Computed values

cubic rhodium aluminide (RhAl) (Pm-3m, #221), γ-line for a rigid shift of 1/2[1-11] on the (110) plane, 2% biaxial compressive strain in the plane by DFT-r2SCAN (remark: not checked against measurements) -> ideal shear strength (atoms relaxed only normal to the slip plane) 12.50 GPa, generalised stacking fault energy at complete slip, with relaxation restricted to the normal direction 1190 mJ/m²
BN (F-43m), P on B's site, charge +2, no free-carrier scattering by PBEsol (partly with r2SCAN force constants) + T-matrix and Boltzmann transport (remark: the same calculation in r2SCAN missed its lab check on dopants that give free carriers; the defect's scattering is probably a little low) -> number density of defects degrading the 300 K lattice thermal conductivity by 10% 1e+19 cm⁻³, number density of defects degrading the 300 K lattice thermal conductivity by 50% 1.8e+20 cm⁻³
cubic nickel monoaluminide (NiAl) (Pm-3m, #221), point defect Zn_Al by PBEsol + defect scattering theory (remark: not checked against measurements) -> residual resistivity per atomic percent in the dilute limit 0.388 μΩ cm per at.%
Σ51 (117)[1-10] symmetric tilt grain boundary in CsCl-type IrAl by DFT-r2SCAN (remark: not checked against measurements) -> grain-boundary energy γ_GB 1.319 J/m², areal excess volume 0.41 Å
reaction Ru(MeCp)2* + H* → Ru(MeCp)* + MeCpH* on Ru(0001), MeCpH: 1-methylcyclopentadiene by optB88-vdW//rev-vdW-DF2 (remark: this method puts whole depositions too far uphill) -> ΔE_rxn (species adsorbed separately) -1.62 eV
amorphous HfO2 surface with an OH density of 6.7 nm⁻², reaction O-H* + Hf(NEtMe)4 → O-Hf(NEtMe)3* + HNEtMe (Hf(NEtMe)4 = tetrakis(ethylmethylamido)hafnium) at a full inhibitor layer of bis(dimethylamino)dimethylsilane (bound by SiMe2(NMe2)2 + H* → SiC4H12N* + C2H7N; 1.7 per nm²), less one molecule per cell,, in-plane cell area 1.19 nm², pressure of the gas 10 Pa by transition-state theory on HSE06-D3(BJ)//r2SCAN+rVV10 (remark: not checked against measurements; one patch of a glass that a learned potential made; other bonds change too; with estimated vibrations) -> log10 k_r (reverse reaction, k_r in s⁻¹) at 250 °C 13.0, log10 of the fraction of impinging molecules that react at 250 °C 0.0
hexagonal HfBeSi (P63/mmc, #194), DFT-r2SCAN optimised crystal structure by DFT-HSE06 -> ⟨v_F⟩ 7.29 ×10⁵ m/s
single Ru adatom on α-cristobalite SiO2(101) with 4.9 Si-CH3 per nm², no chemical reaction with the support by HSE06+D3(BJ)//r2SCAN+rVV10 (remark: the same calculation in r2SCAN+rVV10 missed its lab check; rests on an intact structure that is metastable against reacting with the surface) -> atomic binding energy to the surface, referenced to the atom in vacuum (positive if bound) 0.60 eV
delta-Ga (R-3m), r2SCAN structure by DFT-HSE06 -> ⟨v_F⟩ 11.1 ×10⁵ m/s
am-Al2O3 with a surface F concentration of 7.2 at./nm², C atom (in C2H6In; bonded to 3 H and In; one of 2 alike) of reacted InMe3 (split into C2H6In (on F) and CH3 (on Al)), surface coverage 0.90 nm⁻² by r2SCAN on r2SCAN+rVV10 geometries (remark: one small patch, and a learned potential made the glass; the surface is metastable, as it has a lower form; other products may be lower) -> ground-state Bader charge of C -0.42 e, C Bader charge (core-hole state, incl. hole charge) -1.21 e, core-hole-induced increase in the adsorbate's Bader electron count (overestimates CT) 0.08
rhombohedral Sb2Te3 (R-3m), interstitial Ti by DD-RSH-CAM (remark: this charge state isn't settled) -> shortest Ti–Te separation, defect charge +2 2.90 Å
a-GaZnO (Ga:Zn = 1:1), Zn atom (bonded to 4 O; to 3 O without the defect; 3.50 Å from the defect) at an O vacancy (charge +2; the missing O was bonded to 2 Ga and 1 Zn; nearest metals Ga at 1.9 Å, Ga at 2.0 Å, Zn at 2.2 Å, Zn at 3.1 Å and Ga at 3.2 Å) by DFT-r2SCAN (remark: such values missed their lab check; a learned potential made the glass; the sign means little, as η is near 1) -> C_Q(⁶⁷Zn) -31.6 MHz, η (EFG) 0.96
H_i in a-Ga-Zn-O (Ga:Zn = 1:2) by DFT-r2SCAN (remark: a learned potential made the glass; not checked against measurements; some of its traps are shallow in r2SCAN, and may ionise in a larger cell) -> SD over sites of E(OH beside 2 trapped e⁻) − E(hydride) at q = -1 0.25 eV
gas-phase ion-pair formation e⁻ + SiMe2F → SiMe2⁺ + F⁻ + e⁻ by ωB97M-V//ωB97X-D3(BJ) (remark: not checked against measurements) -> reaction threshold energy from thermochemistry at 0 K 9.79 eV
aqueous cleavage of the Si-O bond of Si(OH)2-O in the ring Si(OH)2O(SiH2O)3 (a cluster model of SiO2) by OH⁻, associative pathway, 3 additional explicit waters, etchant concentration 1 mol/L by r2SCAN-D4/SMD//B3LYP-D4 (remark: this method missed its lab check; the change with temperature is unreliable) -> base-10 logarithm of the per-bond Eyring rate in s⁻¹ at 80 °C and an etchant concentration of 1 mol L⁻¹ 3.0
gas-phase ion-pair formation e⁻ + ZnMe(CH2tBu) → Zn(CH2tBu)⁺ + CH3⁻ + e⁻ by B2GP-PLYP-D3(BJ)//ωB97X-D3(BJ) (remark: not checked against measurements) -> reaction threshold energy from thermochemistry at 0 K 9.74 eV
gas-phase dissociative electron attachment e⁻ + Si2Me6 → SiMe3⁻ + SiMe3 by B2GP-PLYP-D3(BJ)//ωB97X-D3(BJ) (remark: not checked against measurements) -> reaction threshold energy from thermochemistry at 0 K 2.61 eV
rhombohedral IGZO (ZnInGaO4) (R3m, #160), point defect Sr_Ga by DD-RSH-CAM (remark: a lower state may be missing; this method missed its lab check on levels) -> ZPL energy for electron capture by the 0 charge state 2.41 eV, relaxation energy E_rel (electron capture, initial charge 0) 1.25 eV, mean phonon energy ħω for electron capture at q = 0 43 meV, lower limit of the Huang-Rhys parameter for electron capture at q = 0 28.7, classical barrier for nonradiative electron capture in the 0 charge state 0.27 eV, peak emission energy E_em for electron capture at charge 0 (if radiative) 1.17 eV
cubic nickel disilicide (NiSi2) (Fm-3m, #225), freestanding [100]-oriented nanowire, 1.66 nm in diameter,, 90 atoms per unit cell, composition Ni30Si60, T = 300 K, transport along the wire axis by PBEsol on rescaled r2SCAN geometries (remark: not checked against measurements; the k-mesh may miscount a channel) -> ballistic quantum conductance at ΔE_F = -0.2 eV 10.9 G₀, ballistic quantum conductance at ΔE_F = -0.1 eV 10.7 G₀, ballistic quantum conductance at ΔE_F = +0.1 eV 10.5 G₀, ballistic quantum conductance at ΔE_F = +0.2 eV 11.0 G₀
HfO2 (polar orthorhombic Pca2₁) doped with Pb on 6.25% of the cation sublattice and charge-balanced by vacancies on 3.12% of O sites, zero stress, one Hf30Pb2O62 special quasirandom structure (SQS) by DFT (LDA) -> direction-averaged clamped-strain static permittivity 22.1, ε_11^S (static, a = long axis) 20.5, κ along b (static, fixed strain) 23.0, static dielectric constant along the polar c axis at fixed strain 22.8
a-InGaO (In:Ga = 3:1), O atom (bonded to 1 In and 2 Ga; 2.83 Å from the defect) at an O vacancy holding one H (charge +1; as H on metal; the missing O was bonded to 2 In and 2 Ga; nearest metals Ga at 2.0 Å, In at 2.1 Å, Ga at 2.3 Å, In at 2.7 Å and Ga at 3.3 Å) by LAK on r2SCAN geometries (remark: such values missed their lab check; a learned potential made the glass) -> ¹⁷O C_Q 4.50 MHz
regular Si-Si bond near the SiO2/strained-Si0.5Ge0.5(001) interface (lattice-matched in plane to Si), 1.6 Å into the Si0.5Ge0.5 from interface 1, total charge 0, reaction: Si-Si + H2 → Si-H + H-Si by r2SCAN + harmonic transition-state theory (remark: one path at one site in one model; the reactants have a lower arrangement; only H's modes are counted; no tunnelling; not checked against measurements) -> KIE (k_H/k_D) of the forward reaction at 125 °C 2.8, KIE (k_H/k_D) of the forward reaction at 400 °C 2.3
cubic elemental rhodium (Rh) (Fm-3m, #225), vacancy-mediated jump of one Ge solute atom into an adjacent vacant Rh site, jump vector (0, 0.5, 0.5) in fractional coordinates, jump length 2.69 Å by LAK + a wind-force scattering model (remark: the same calculation in r2SCAN missed its lab check; its sign is often wrong in transition metals) -> wind effective charge–resistivity product K for current along the hop direction (negative if the atom is pushed with the electrons) 54 μΩ-cm
gas-phase reaction [GaBr]2 → 2 GaBr by a collision-limit estimate on ωB97M(2)//PBE0-D3(BJ) (remark: not checked against measurements) -> log10(k∞,max/s⁻¹) at 200 °C 9.7, log10(k∞,max/s⁻¹) at 300 °C 10.9, log10(k∞,max/s⁻¹) at 400 °C 11.7